[PBEsol+D3(BJ)] CsGeClBr2 [P4mm] (remark: doubtful: it includes the strain energy of another functional's geometry): formation energy = -1.45 eV/atom